{"compound": "AgInZr2S6", "space_group": "P-31m", "method": "DFT-HSE06", "calculated minimum direct band gap [eV]": 1.98, "density [g/cm3]": 4.29, "energy above the convex hull of competing phases [meV/atom]": 86}
{"compound": "Ba3CrO5", "space_group": "I4/mcm", "method": "DFT-r2SCAN", "calculated minimum direct band gap [eV]": 1.44}
{"compound": "Cs2LiYF6", "space_group": "Fm-3m", "method": "DFT-HSE06", "calculated minimum direct band gap [eV]": 9.78}
{"compound": "monoclinic InHf₂NbO₈", "space_group": "#3", "method": "r2SCANh", "calculated minimum direct band gap [eV]": 4.74, "energy above the convex hull of competing phases [meV/atom]": 50}
{"compound": "monoclinic Na₄BiO₄Cl", "space_group": "#12", "method": "HSE06+D3", "calculated minimum direct band gap [eV]": 3.17, "density [g/cm3]": 4.72, "energy above the convex hull of competing phases [meV/atom]": 66}
{"compound": "tetragonal Cs₄NiOF₄", "space_group": "#139", "method": "r2SCAN+U", "calculated minimum direct band gap [eV]": 2.03}
{"compound": "tetragonal CuAlSi₂N₄", "space_group": "#82", "method": "r2SCANh", "calculated minimum direct band gap [eV]": 3.94, "density [g/cm3]": 4.31, "energy above the convex hull of competing phases [meV/atom]": 77}
{"compound": "hexagonal Na₄Sr₂SnAs₄", "space_group": "#185", "method": "DFT-HSE06", "calculated minimum direct band gap [eV]": 1.07}
{"compound": "cubic BaHfF₆ (barium hexafluorohafnate)", "space_group": "#225", "method": "PBE0", "calculated minimum direct band gap [eV]": 9.88, "density [g/cm3]": 3.65, "energy above the convex hull of competing phases [meV/atom]": -4}
{"compound": "hexagonal CaIn₂As₂", "space_group": "#194", "method": "DFT-HSE06", "calculated minimum direct band gap [eV]": 0.56}
{"compound": "orthorhombic Sr₂RhH₅", "space_group": "#31", "method": "DFT-HSE06", "calculated minimum direct band gap [eV]": 1.43}
{"compound": "monoclinic CsCdI₃ (cesium cadmium triiodide)", "space_group": "#12", "method": "DFT-HSE06", "calculated minimum direct band gap [eV]": 4.07, "density [g/cm3]": 3.52}
{"compound": "monoclinic Ba₅Lu₂Hf₅O₁₈", "space_group": "#6", "method": "DFT-HSE06", "calculated minimum direct band gap [eV]": 5.04, "density [g/cm3]": 8.56, "energy above the convex hull of competing phases [meV/atom]": 43}
{"compound": "cubic ZnWO₄ (zinc tungstate)", "space_group": "#216", "method": "DFT-HSE06", "calculated minimum direct band gap [eV]": 6.67, "density [g/cm3]": 3.36, "energy above the convex hull of competing phases [meV/atom]": -31, "observed": "ZnWO4 (P2/c): density 7.8 g/cm³ (experimental density)"}
{"compound": "tetragonal Ca₂Sn₂Si₃O₁₂", "space_group": "#142", "method": "r2SCANh", "calculated minimum direct band gap [eV]": 5.13, "calculated E_g^SOC [eV]": 5.13, "density [g/cm3]": 4.39, "energy above the convex hull of competing phases [meV/atom]": 45}
{"compound": "TmAgSe2", "space_group": "P212121", "method": "DFT-HSE06", "remark": "4f levels left out", "calculated minimum direct band gap [eV]": 2.02}